First-principles data

monoclinic MgSbTe₂Br (C2/m, monoclinic), in the MgSbTe₂I lattice / evGW@r2SCAN / calculated smallest valence-to-conduction band gap at the same k-point 2.202 eV
In2Ga2PSb3 (P3m1), at 2 GPa / GGA-PBEsol / calculated Eg 0.00 eV
rhombohedral LaFeO₃, under uniaxial strain of +1% in the [11-20] direction / GGA-PBEsol (remark: doubtful: the cells may differ in a second way, such as a distortion that only some of them made, so their differences needn't come from the stated change) / density of states within about 0.2 eV of the Fermi energy 0.533 states/eV per atom / spin polarization around the Fermi energy -63.78 % / strain energy 0.290 meV per atom
monoclinic CsRbI₂O₆ (Pm, monoclinic) / MACE-MPA-0+D3(BJ) (machine-learned potential) (remark: without LO-TO splitting) / maximum zone-center phonon frequency (no LO-TO splitting) 765 1/cm
trigonal BaTiAs₂O₈ (P-3, trigonal), (0001) biaxial strain, ε = +3% / GGA-PBEsol / strain energy 4.432 meV per atom / average in-plane stress (tensile positive) 1.728 GPa
tetragonal Sc₂CoAl intermetallic (P4/mmm, tetragonal), in the Sc₂CoIn lattice / r²SCAN / density of states within about 0.2 eV of the Fermi energy 0.453 states/eV per atom / mean Fermi velocity ⟨vF⟩ 4.435 10⁵ m/s / spin polarization around the Fermi energy 2.03 % / maximum spin magnetic moment on a single atom 1.565 μB / mL (most magnetic element) 0.048 μB
CaSnTe2 (P4/mmm) / GGA-PBEsol (remark: doubtful) / calculated smallest valence-to-conduction band gap at the same k-point 0.228 eV
monoclinic Mg₃Pt₂Ga₄ intermetallic (C2/m, monoclinic) / OFR2 / density of states within about 0.2 eV of the Fermi energy 0.268 states/eV per atom
Li3AcSb2 (P-3m1) / r²SCAN / atomic volume 24.6 Å³ per atom
HCl (Pnma), at 6 GPa / HSEsol / calculated Eg 6.68 eV
rhombohedral Bi₃SbS₂Te₄ (R3m, rhombohedral), -3.6% biaxial strain in (0001), no Poisson relaxation / r2SCAN+D3(BJ) (remark: doubtful: two programs disagree under rev-vdW-DF2) / strain energy 28.43 meV per atom
orthorhombic Hg₂Cd₃Se₄Te (Imm2, orthorhombic) / GGA-PBEsol / ΔHf -0.38 eV atom⁻¹
triclinic C₉H₈BrNS (P-1, triclinic) / TASK (remark: doubtful) / CBM effective mass 3.42 mₑ
rhombohedral tantalum niobium tungsten carbide (TaNb₂WC₄) (R3m, rhombohedral), in the ZrNb₂WC₄ lattice / GGA-PBEsol / bulk modulus B0 296 GPa
C20H16Br2 (P-1), +1.6% biaxial strain in the (001) plane / rVV10 (remark: doubtful) / CBM effective mass 1.69 mₑ
KHgN3O6 (R3) / HSE06+BSE / binding energy of the first direct exciton 2.095 eV / photon energy of the first optically allowed exciton resonance 2.673 eV
trigonal iron aluminum germanide (Fe₃Al₂Ge) (P-3m1, trigonal) / PET-OMat-S (machine-learned potential) (remark: without LO-TO splitting) / maximum zone-center phonon frequency (no LO-TO splitting) 366 1/cm
Hg3CdS2Se2 (Cmm2), on the lattice of Hg3PbS2Se2 / r²SCAN / calculated Eg 0.44 eV
orthorhombic manganese iron silicide (MnFe₁₄Si) (Cmmm, orthorhombic) / GGA-PBEsol / ΔHf -0.07 eV atom⁻¹
orthorhombic Ga₂Al₂AsSb₃ (Fmm2, orthorhombic) / PBEsol+D3(BJ) / calculated smallest valence-to-conduction band gap at the same k-point 0.484 eV
tetragonal Ni₃AgIn₄ intermetallic (P4/mmm, tetragonal), 33% unlike-species pairs, P4/mmm ordering / GGA-PBEsol / atomic volume 16.0 Å³ per atom
tetragonal CoPt₇ intermetallic (I4/mmm, tetragonal), +1.6% biaxial strain in (001), no Poisson relaxation / r²SCAN / density of states within about 0.2 eV of the Fermi energy 1.033 states/eV per atom / spin polarization around the Fermi energy -7.66 % / maximum spin magnetic moment on a single atom 2.284 μB
tetragonal calcium lead telluride (CaPbTe₂) (P4/mmm, tetragonal) / r²SCAN / CBM effective mass 0.15 mₑ
hexagonal Mn₃Ge, under uniaxial strain of -0.75% in the [0001] direction / GGA-PBEsol / atomic volume 11.5 Å³ per atom
Co3Pt4Cu5 (P3m1), -0.75% uniaxial strain along [11-20] / EAM (force field) / atomic volume 12.7 Å³ per atom
rhombohedral Al₇As₃Sb₄ (R3, rhombohedral) / PET-MAD-S 1.6 (machine-learned potential) (remark: without LO-TO splitting) / maximum zone-center phonon frequency (no LO-TO splitting) 337 1/cm
rhombohedral tantalum tin sulfide (TaSn₂S₆) (R-3, rhombohedral) / HSE06+D3(BJ) / density of states within about 0.2 eV of the Fermi energy 0.179 states/eV per atom
MnIr2Al3 (P4/mmm), -3.6% biaxial strain in the (110) plane / rMS-RPBEl / density of states within about 0.2 eV of the Fermi energy 0.299 states/eV per atom / spin polarization around the Fermi energy -65.47 % / maximum spin magnetic moment on a single atom 1.563 μB
Ba2LiIn7 (P-4m2) / PET-OMAD-S (machine-learned potential) (remark: without LO-TO splitting) / maximum zone-center phonon frequency (no LO-TO splitting) 273 1/cm
tetragonal TiFe₃In₂ intermetallic (P4/mmm, tetragonal) / r²SCAN (remark: doubtful) / atomic volume 15.7 Å³ per atom
BaAuLiGe2 (I-4m2) / GGA-PBEsol / atomic volume 21.6 Å³ per atom
monoclinic Fe₅Pt₂ intermetallic (C2/m, monoclinic) / TM / net spin moment 2.04 μ_B/atom